Simulation summary

HSE06@PBE gives substitutional carbon on the nitrogen site (C$_{\mathrm{N}}$) in 2H-AlN (with 5.56% carbon) (remark: doubtful) a calculated gap between the highest occupied and lowest unoccupied levels of 1.344 eV.
revTPSS gives substitutional selenium on the sulfur site (Se$_{\mathrm{S}}$) in vysotskite (PdS) (1/16 substitution) a calculated gap between the highest occupied and lowest unoccupied levels of 0.028 eV.
DFT-HSE06 predicts that substitutional bromine on the selenium site (Br$_{\mathrm{Se}}$) (6-fold site) in a sheet of ordered Sb$_{2}$S$_{0.5}$SeTe$_{1.5}$ (1/4 substitution) has a calculated gap between the highest occupied and lowest unoccupied levels of 0.000 eV.
DFT-PBE gives Se substituting for P (site 3 of 5) in In5GaP5Sb in P3m1 (20% Se) a calculated gap between the highest occupied and lowest unoccupied levels of 0.000 eV.
DFT-PBEsol gives a neutral germanium monovacancy (V$_{\mathrm{Ge}}$) (site 2 of 3) in Ge$_{5}$Si$_{9}$ in C2, no. 5 (simulation box of 28 atoms) a calculated gap between the highest occupied and lowest unoccupied levels of 0.000 eV.
RPBE gives a neutral Ge vacancy in GeSi5 in I-4m2 (30-atom cell) a calculated gap between the highest occupied and lowest unoccupied levels of 0.000 eV.
PBE+D3(BJ) predicts that substitutional bromine (Br$_{\mathrm{Se}}$) in Se in P3$_{1}$21, no. 152 (with 11.1% bromine) has a calculated gap between the highest occupied and lowest unoccupied levels of 0.000 eV.
DFT-PBE gives a neutral arsenic monovacancy (V$_{\mathrm{As}}$) (next to 1 Al and 3 Ga) in ordered Ga$_{0.5}$Al$_{0.5}$P$_{0.25}$As$_{0.75}$ in P3m1, no. 156 (simulation box of 32 atoms) (remark: doubtful: the moment doesn't fit the electron count, so bands are partly filled on this k-mesh) a calculated gap between the highest occupied and lowest unoccupied levels of 0.000 eV.
DFT-PBE gives neutral antisite phosphorus on the aluminum sublattice (P$_{\mathrm{Al}}$) in CuAlGe$_{2}$P$_{4}$ in I$\bar{4}$, no. 82 (simulation box of 32 atoms) a calculated gap between the highest occupied and lowest unoccupied levels of 0.000 eV.
HSEsol predicts that a neutral sulfur monovacancy (V$_{\mathrm{S}}$) (site 1 of 3) in Ti$_{2}$ZrS$_{6}$ in P$\bar{3}$m1, no. 164 (simulation box of 36 atoms) (remark: doubtful: the moment doesn't fit the electron count, so bands are partly filled on this k-mesh) has a calculated gap between the highest occupied and lowest unoccupied levels of 0.000 eV, a total magnetization of the cell of 1.499 μ_B and a largest on-site spin moment of 0.189 μ_B.
vdW-DF-cx gives substitutional bismuth on the molybdenum site (Bi$_{\mathrm{Mo}}$) (next to 6 Se) in MoSSe in P$\bar{6}$m2, no. 187 (1/8 substitution) a calculated gap between the highest occupied and lowest unoccupied levels of 0.000 eV.
DFT-PBE gives substitutional bismuth on the germanium site (Bi$_{\mathrm{Ge}}$) (next to 4 Si) in ordered Si$_{0.5}$Ge$_{0.5}$ in P$\bar{3}$m1, no. 164 (1/16 substitution) a calculated gap between the highest occupied and lowest unoccupied levels of 0.000 eV.